Computed values

Formula & Space group & Theory & Remark & Result \\
\hline
La12Co6Au & Im-3 & DFT (r2SCAN) & - & mean spins by Hirshfeld partitioning (Co) 0.80 μB \\
tetragonal V$_{2}$RhPt$_{9}$ & #123 & DFT (r2SCAN) & - & mean spins by Hirshfeld partitioning (V) 1.52 μB \\
VMoPt2 & P4/mmm & DFT (r2SCAN) & - & mean spins by Hirshfeld partitioning (V) 1.12 μB \\
YZr2Co2 & I4/mmm & DFT (r2SCAN) & The state that began with all its spins parallel has lost its moments, and lies 2.8 meV per spin above this order in r2SCAN, which is far less than parallel spins do in the model. So its spins don't follow the model, and none of these values can be relied on & mean spins by Hirshfeld partitioning (Co) 0.56 μB \\